Simulation summary

Task: estimate the HSEsol result for the (010) surface of Ti4Ni2P3 in Amm2 (16.1 Å film).
Answer: density of states N(E) averaged over approximately EF ± 0.2 eV 0.427 states/eV per atom

Q: What does DFT (PBEsol) give for SmMnSi in P4/nmm?
A: The density of states N(E) averaged over approximately EF ± 0.2 eV is 3.452 states/eV per atom, the spin polarization P close to the Fermi level is 69.51 % and the maximum spin magnetic moment on a single atom is 5.596 μ_B.

Task: estimate the rVV10 result for Nb2Mo2S7Se in Pm.
Answer: density of states N(E) averaged over approximately EF ± 0.4 eV 0.558 states/eV per atom

Q: What does MACE-MPA-0 (machine-learned potential) give for a neutral Ge vacancy in Ta5BGe3 in P63/mcm (36-atom cell, chemical potentials of the pure elements)?
A: The formation energy E_f is 2.5 eV.

Q: What does HSE06 hybrid DFT give for a substitutional Cu impurity at the Pt site (12-fold site) in Ti5Pt3 in P-4m2 (substitution level 1/12)?
A: The energy of substitution is 2.6 eV.

Q: What does r2SCAN meta-GGA give for a (110) thin film of La3CuO6 (approximately 10 Å thick, indexed in the unit cell of the ordered structure)?
A: The calculated minimum direct band gap is 0.957 eV.

Task: estimate the WC result for the (010) surface of Sr2Bi2O2Te3 in C2/m (6.4 Å film).
Answer: vacuum work function 4.0 eV

Q: What does HISS give for SrSn5Te6 in C2/m?
A: The electron effective mass m* is 0.14 mₑ.

Q: What does DFT-LDA give for a (110)-oriented Zr2Ag3 surface in I4/mmm (slab thickness = 7.1 Å) (remark: doubtful: it includes the strain energy of another functional's geometry)?
A: The surface energy σ is 1.7 J m⁻².

Task: estimate the HSE06 hybrid DFT result for Zr6N6Te2S in P-31m.
Answer: average volume per atom 16 Å3/atom

Q: What does r2SCAN meta-GGA give for neutral F at an interstitial site in Mg3CdZn2O6 in C222 (periodic cell with 24 atoms)?
A: The maximum host-atom displacement is 0.189 angstrom.

Q: What does PET-OMat-S (machine-learned potential) give for Y3Sb2S in P-3m1?
A: The Voigt–Reuss–Hill shear modulus is 37.27 GPa, the polycrystalline Young's modulus (Hill) is 94.04 GPa, the elastic tensor component C11 is 110.1 GPa, the elastic tensor component C12 is 36.65 GPa, the elastic tensor component C13 is 49.74 GPa and the elastic tensor component C33 is 99.72 GPa.

Task: estimate the DFT (PBEsol) result for a substitutional Ge impurity at the Al site (9-fold site) in LaIrAl6 in P4/mmm (substitution level 1/24).
Answer: energy of substitution 0.3 eV

Q: What does r2SCAN meta-GGA give for a neutral Pt vacancy in BaMg2PtSi in I4mm (periodic cell with 25 atoms)?
A: The maximum host-atom displacement is 0.283 angstrom.

Q: What does DFT-LDA give for an isolated sheet of AsSe2 in C2/m (1L) (remark: doubtful: it includes the strain energy of another functional's geometry)?
A: The ΔEf is 0.1 eV atom⁻¹.

Task: estimate the r2SCAN meta-GGA result for a (001)-oriented nickel germanide surface in P4/nmm (slab thickness = 14.4 Å) (remark: doubtful).
Answer: density of states N(E) averaged over approximately EF ± 0.2 eV 0.482 states/eV per atom

Task: estimate the PBEsol+DMFT result for Cs2KNiF6 in Fm-3m.
Answer: maximum long-time d-shell magnetic moment in the paramagnetic phase 2.818 μ_B and highest instantaneous on-site magnetic moment of the d electrons 2.846 μ_B

Task: estimate the SCAN+rVV10 result for the (110) surface of TiMoSn in I4/mmm (4.4 Å film) (remark: doubtful: it includes the strain energy of another functional's geometry).
Answer: surface energy σ 1.8 J m⁻²

Q: What does PET-OMat-S (machine-learned potential) give for SnPbSi4CGe5 in R3?
A: The Voigt–Reuss–Hill shear modulus is 35.32 GPa, the polycrystalline Young's modulus (Hill) is 89.64 GPa, the elastic tensor component C11 is 107.9 GPa, the elastic tensor component C12 is 38.71 GPa, the elastic tensor component C13 is 39.38 GPa and the elastic tensor component C33 is 133.8 GPa.

Q: What does HSE06 hybrid DFT give for a (100)-oriented Sr2Cu2ZnO2S2 surface in I4/mmm (slab thickness = 6.0 Å)?
A: The electron affinity χ is 2.8 eV.

Q: What does mBEEF give for Ga substituting for Te (site 1 of 3) in alpha-As2Te3 in C2/m (1 in 18) (remark: doubtful: it includes the strain energy of another functional's geometry)?
A: The energy of substitution is 1.2 eV.

Task: estimate the DFT-LDA result for a (010)-oriented CdHg4SSe4 surface in Imm2 (slab thickness = 8.6 Å).
Answer: calculated minimum direct band gap 0.886 eV

Q: What does DFT (PBEsol) give for a neutral Te vacancy (3-fold site) in Hf3PTe3 in P21/m (28-atom cell, from the pure elements)?
A: The formation energy E_f is 2.9 eV.

Q: What does rev-vdW-DF2 give for a (10-10)-oriented Y3Rh2PdIn3 surface in P-62m (slab thickness = 12.9 Å) (remark: doubtful: it includes the strain energy of another functional's geometry)?
A: The surface energy σ is 1.4 J m⁻².